At the DFT (PBE) level, rhombohedral ordered Cd$_{0.5}$Hg$_{0.5}$S$_{0.5}$Te$_{0.5}$ (space group R3m) (at 0.5 GPa) shows a volume of 31.1 Å³/atom. At the DFT (PBE) level, Nb2Mo2Se5S (space group Pm) (+2.4% biaxial strain in the (001) plane) shows an energy relative to the unstrained cell of 5.970 meV/atom and a mean in-plane stress, positive in tension of 1.820 GPa. According to r²SCAN+SOC, hexagonal ordered Ta$_{0.5}$Nb$_{0.5}$N (space group P-6) has a computed band gap of 0.00 eV. At the GW (G₀W₀@PBE) level, tetragonal ordered ZnS$_{0.5}$Se$_{0.5}$ (space group P-4m2) shows a computed smallest direct gap of 2.662 eV. At the DFT (PBEsol) level, orthorhombic In$_2$AlP$_2$Sb (space group Imm2) shows a volume of 26.4 Å³/atom. According to PET-OMat-S (machine-learned potential), In3GaAs2Sb2 (space group R3m) (-1% uniaxial strain along [11-20]) has a volume of 31.3 Å³/atom. At the DFT (PBE) level, orthorhombic ordered Ti$_{0.5}$Zr$_{0.5}$Si$_2$ (space group Amm2) shows a volume of 15.7 Å³/atom. At the SCAN level, cubic FeCo$_3$ (space group Pm-3m) (remark: doubtful) shows a mean Fermi velocity of 4.756 10⁵ m/s. According to DFT (PBEsol), orthorhombic NbMnIrNi (space group Pmm2) (-0.5% uniaxial strain along [100]) has a lattice constant a of 2.716 Å, a lattice constant b of 3.698 Å, a lattice constant c of 5.351 Å, a density of 12.32 g/cm³, a mean distance to the nearest neighbour of 2.575 Å and a shortest distance from Mn to its first shell of neighbours of 2.609 Å. According to DFT (PBEsol), trigonal Ga$_2$AlAs$_3$ (space group P3m1) (+1.5% biaxial strain in the (0001) plane) has a strain normal to the (0001) plane of -0.752 %. According to DFT (PBE), a nanosheet of zirconium ditelluride (ZrTe$_2$) has a work function of 4.88 eV. In the lab, unstrained C (graphite, P63/mmc) shows a highest zone-centre phonon of 1588 cm⁻¹ (E1u infrared-active mode, infrared spectroscopy). According to r²SCAN+rVV10, hexagonal graphite (carbon) (+2% biaxial strain in the (0001) plane) (remark: without LO-TO splitting) has a highest zone-center phonon frequency of 1434 cm-1. According to DFT (PBEsol), tetragonal LaFeAl$_2$O$_6$ (space group P4/mmm) (remark: doubtful: it includes the strain energy of another functional's geometry) has a formation energy of -2.44 eV/atom. According to r²SCAN+rVV10, rhombohedral ordered ZnSn$_{0.5}$Si$_{0.25}$Ge$_{0.25}$O$_3$ (space group R3) has a formation energy of -1.92 eV/atom. At the DFT (PBE) level, a sheet of HfSnSe2S2 (+1.6% uniaxial strain in its plane, at right angles to a shortest lattice vector) shows a transverse strain in the plane of -0.344 %. According to DFT (PBEsol), zincblende indium arsenide (space group F-43m) (-1.5% biaxial strain in the (001) plane) has an energy relative to the unstrained cell of 2.949 meV/atom and a mean in-plane stress, positive in tension of -1.147 GPa. According to PBEsol+SOC, a sheet of WMoO6 (remark: doubtful) has an ionization energy of 8.18 eV. According to DFT (PBEsol), orthorhombic LiInOTe (space group Pmm2) (-2.25% biaxial strain in the (001) plane) has a volume of 21.3 Å³/atom. At the DFT-LDA level, monoclinic GeCO$_4$ (space group C2) shows a volume of 12.8 Å³/atom. According to rSCAN, ZrTa7Si8 (space group Pmmm) has a density of states within about 0.4 eV of the Fermi level of 0.416 states/eV per atom. At the PBE+D3(BJ) level, 2H-niobium disulfide (space group P6$_3$/mmc) (at 6 GPa) shows a lowest optical phonon at the zone centre (negative if imaginary) of 21.55 cm⁻¹. According to PBE+D3(BJ), rhombohedral CaNTe$_3$ (space group R-3) has a volume of 27.7 Å³/atom. At the optB88-vdW level, beta-NiZn (space group Pm-3m) (remark: without LO-TO splitting) shows a highest zone-center phonon frequency of 231 cm-1. At the SevenNet-l3i5 (machine-learned potential) level, MoPt (space group P-6m2) shows a volume of 15.6 Å³/atom.